Calculated properties

rock-salt ZrN (space group Fm-3m)
functional: isotropic Eliashberg theory in r2SCAN
superconducting transition temperature from isotropic Eliashberg theory: 13.6 K
experiment: superconducting temperature = 9.6 K (cubic, powder)

Pt3Te (space group I4/mmm, tetragonal), spin-orbit: if heavy
functional: Eliashberg theory (on r2SCAN's linear response, with PBEsol's spin-orbit correction)
superconducting transition temperature from isotropic Eliashberg theory: 0.4 K
anisotropic Eliashberg Tc with the r2SCAN functional (incl. SOC correction, if any): 0.5 K
total EPC strength: 0.45
ω_log (r2SCAN, with any SOC correction): 9.9 meV
r2SCAN electronic specific heat coefficient γ, including any spin-orbit correction: 10.07 mJ/(mol K²)
defect-free London length λL calculated with r2SCAN, including the spin-orbit correction if any: 82 nm

In6Se3S4 (space group R3, rhombohedral)
functional: isotropic Eliashberg theory in r2SCAN
superconducting transition temperature from isotropic Eliashberg theory: 6.2 K

WMo2Re (space group Fm-3m, cubic), spin-orbit: if heavy
functional: Eliashberg theory (on r2SCAN's linear response, with PBEsol's spin-orbit correction)
superconducting transition temperature from isotropic Eliashberg theory: 10.2 K
anisotropic Eliashberg Tc with the r2SCAN functional (incl. SOC correction, if any): 10.7 K
total EPC strength: 0.90
ω_log (r2SCAN, with any SOC correction): 18.4 meV
r2SCAN electronic specific heat coefficient γ, including any spin-orbit correction: 14.11 mJ/(mol K²)
defect-free London length λL calculated with r2SCAN, including the spin-orbit correction if any: 33 nm

Cu2Ge (space group Pnma, orthorhombic)
functional: isotropic Eliashberg theory in r2SCAN
superconducting transition temperature from isotropic Eliashberg theory: 1.4 K

TcRuSi (space group Pnma), spin-orbit: if heavy
functional: isotropic Eliashberg theory in r2SCAN
superconducting transition temperature from isotropic Eliashberg theory: 4.5 K

Zr2Nb2Zn (space group P4/mmm)
functional: isotropic Eliashberg theory in r2SCAN
superconducting transition temperature from isotropic Eliashberg theory: 6.1 K

Nb2H3 (space group Fdd2, orthorhombic), spin-orbit: if heavy
functional: isotropic Eliashberg theory in r2SCAN
superconducting transition temperature from isotropic Eliashberg theory: 13.3 K

ScBeSi (space group P6_3/mmc, hexagonal), spin-orbit: if heavy
functional: isotropic Eliashberg theory in r2SCAN
superconducting transition temperature from isotropic Eliashberg theory: 0.0 K

PaGe2 (space group Cmmm), spin-orbit: if heavy
functional: Eliashberg theory (on r2SCAN's linear response, with PBEsol's spin-orbit correction)
superconducting transition temperature from isotropic Eliashberg theory: 1.3 K
anisotropic Eliashberg Tc with the r2SCAN functional (incl. SOC correction, if any): 2.8 K
total EPC strength: 0.52
ω_log (r2SCAN, with any SOC correction): 13.8 meV
r2SCAN electronic specific heat coefficient γ, including any spin-orbit correction: 12.11 mJ/(mol K²)
defect-free London length λL calculated with r2SCAN, including the spin-orbit correction if any: 86 nm

Ti3TaN4 (space group Pm-3m, cubic), spin-orbit: if heavy
functional: Eliashberg theory (on r2SCAN's linear response, with PBEsol's spin-orbit correction)
superconducting transition temperature from isotropic Eliashberg theory: 20.8 K
anisotropic Eliashberg Tc with the r2SCAN functional (incl. SOC correction, if any): 21.1 K
total EPC strength: 1.15
ω_log (r2SCAN, with any SOC correction): 24.4 meV
r2SCAN electronic specific heat coefficient γ, including any spin-orbit correction: 17.08 mJ/(mol K²)
defect-free London length λL calculated with r2SCAN, including the spin-orbit correction if any: 34 nm

InSn3 (space group P-4m2, tetragonal), spin-orbit: if heavy
functional: Eliashberg theory (on r2SCAN's linear response, with PBEsol's spin-orbit correction)
superconducting transition temperature from isotropic Eliashberg theory: 0.5 K
anisotropic Eliashberg Tc with the r2SCAN functional (incl. SOC correction, if any): 0.5 K
total EPC strength: 0.53
ω_log (r2SCAN, with any SOC correction): 5.9 meV
r2SCAN electronic specific heat coefficient γ, including any spin-orbit correction: 5.21 mJ/(mol K²)
defect-free London length λL calculated with r2SCAN, including the spin-orbit correction if any: 66 nm

MgNbB4 (space group P6/mmm)
functional: isotropic Eliashberg theory in PBEsol
superconducting transition temperature from isotropic Eliashberg theory: 3.2 K

InSnBi (space group R3m, rhombohedral)
functional: isotropic Eliashberg theory in PBEsol
superconducting transition temperature from isotropic Eliashberg theory: 5.5 K

Zr3Nb2MoC6 (space group R3m)
functional: isotropic Eliashberg theory in r2SCAN
superconducting transition temperature from isotropic Eliashberg theory: 7.8 K

TiGe2 (space group P6_222, hexagonal), spin-orbit: if heavy
functional: isotropic Eliashberg theory in r2SCAN
superconducting transition temperature from isotropic Eliashberg theory: 0.3 K